compound & space group & system & functional & Zr–As nearest-neighbour bond length for charge +1 [angstrom] & magnitude of the Zr displacement from its lattice site for defect charge +1 [angstrom] & Zr–As nearest-neighbour bond length for charge 0 [angstrom] & magnitude of the Zr displacement from its lattice site for defect charge 0 [angstrom] \\
\hline
tetragonal ordered AlSb$_{0.5}$As$_{0.5}$ & P$\bar{4}$m2 & Zr substituting for Al (Zr$_{\mathrm{Al}}$), alloy with ordered site occupancies & r2SCAN+rVV10 & 2.63 & 0.16 & 2.62 & 0.33 \\